First-principles data

When CuRhHf4 in P4/mmm, No. 123 is calculated with HSE06 hybrid DFT (remark: doubtful: it includes the strain energy of another functional's geometry), the formation energy from the elements is -0.42 eV/atom.

We ran r2SCAN+D3(BJ) on GaIn3Te2S2 in Pm, No. 6 and found that its formation energy from the elements is -0.51 eV/atom.

We ran r2SCAN meta-GGA on CaAu2AgAl2 in P-3m1 and found that its formation energy from the elements is -0.55 eV/atom.

We ran r2SCAN meta-GGA on ZrHf3Ba6O14 in Amm2, No. 38 and found that its formation energy from the elements is -3.59 eV/atom.

We ran GGA-PBEsol on m-ZrO2 and found that its formation energy from the elements is -3.57 eV/atom. Experimentally, ZrO2 (P21/c) has a formation enthalpy of -1100.6 kJ/mol, or -3.8023 eV/atom (baddeleyite).

When Al2Ga5In3P6As4 in C2, No. 5 is calculated with DFT-LDA (remark: doubtful: it includes the strain energy of another functional's geometry), the formation energy from the elements is -0.33 eV/atom.

When Ru4SbAs3S4 in P1, No. 1 is calculated with HSE06 hybrid DFT, the formation energy from the elements is -0.65 eV/atom.

We ran N12 on HgCdLi2Cs2Se4 in C222, No. 21 and found that its formation energy from the elements is -0.87 eV/atom.